Calculated properties

interstitial Y in organosilicate glass (SiCOH) with a CH3/Si ratio of 2/3, mean over the most stable site of each cell by r²SCAN+rVV10 on r²SCAN geometries (remark: not checked against measurements; the glass is a bond-switching model) → transition level above valence band (+2/+1) 1.64 eV, transition level above valence band (+1/0) 4.79 eV
monoclinic O2Zr in P21/c, rhodium at the zirconium position by HSE06 (remark: less sure for a partly filled d or f shell; the host's gap may be too narrow) → transition level above valence band (+1/0) 1.06 eV, transition level below conduction band (+1/0) 4.20 eV, transition level above valence band (0/-1) 1.81 eV, transition level below conduction band (0/-1) 3.46 eV
zinc-blende GeSi in F-43m, copper at the silicon position by r²SCAN with HSE06 band edges + a polaron self-interaction correction (remark: may be too deep; less sure for a partly filled d or f shell; this method missed its lab check) → transition level above valence band (0/-1) 0.37 eV, transition level below conduction band (0/-1) 0.72 eV
Na adatom on free-standing monolayer 2H-MoTe2 by rev-vdW-DF2 (remark: such values missed their lab check) → transition level above valence band (+1/0) 0.82 eV, transition level below conduction band (+1/0) 0.29 eV, transition level relative to the vacuum level (+1/0) -4.26 eV
W adatom on free-standing monolayer 2H-MoS2 by rev-vdW-DF2 (remark: the same atoms are lower as another defect; such values missed their lab check) → transition level above valence band (0/-1) 1.70 eV, transition level below conduction band (0/-1) 0.03 eV, transition level relative to the vacuum level (0/-1) -4.46 eV
ZnTe (zinc telluride), aluminum at the zinc position by G₀W₀@r²SCAN + r²SCAN+rVV10 relaxation energies (remark: spin-orbit coupling matters here, and is left out; a charge may not be stable; not converged with the cell's size; not checked against measurements) → transition level above valence band (+1/-1) 2.42 eV
AlN (aluminum nitride), cadmium at the aluminum position, charge-state-specific ground-state geometry by DD-r²SCAN (remark: not checked against measurements) → transition level above valence band (0/-1) 1.49 eV, pressure coefficient of the transition level's height above the valence band (0/-1) 2 meV/GPa, pressure coefficient of the transition level's depth below the conduction band (0/-1) 42 meV/GPa
bromellite (BeO), carbon at the oxygen position by r²SCAN with HSE06 band edges (remark: an unsure finite-size correction; the carriers may be the host's own; a charge may not be stable; the host's gap may be too narrow) → transition level above valence band (+6/+4) 0.70 eV, transition level below conduction band (+6/+4) 8.87 eV
ZnO (zinc oxide), nickel interstitial defect by G₀W₀@r²SCAN + r²SCAN relaxation energies (remark: a lower state may be missing; less sure for a partly filled d or f shell; a charge may not be stable; the host's gap may be too narrow; a doubtful quasiparticle; not converged with the cell's size; not checked against measurements) → transition level above valence band (+1/0) 2.99 eV
MgO in Fm-3m, C on O's site, in its lowest form at each charge by r²SCAN (remark: not checked against measurements) → transition level above valence band (-1/-2) 4.22 eV, pressure coefficient of the transition level's height above the valence band (-1/-2) 37 meV/GPa, pressure coefficient of the transition level's depth below the conduction band (-1/-2) 24 meV/GPa
diamond-cubic Ge in Fd-3m, interstitial Cl by DD-RSH-CAM + a hydrogenic model with r²SCAN's band mass (remark: an unsure finite-size correction; a lower state may be missing; spin-orbit coupling matters here, and is left out; too shallow, from the light mass at Γ; this method missed its lab check) → transition level above valence band (+1/0) 0.71 eV, transition level below conduction band (+1/0) 0.00 eV
tetragonal perovskite BaO3Ti, arsenic at the barium position by DD-RSH-CAM (remark: the perfect host is probably unstable at 0 K; the carriers may be the host's own; a charge may not be stable) → transition level above valence band (+3/+2) 0.92 eV, transition level below conduction band (+3/+2) 3.44 eV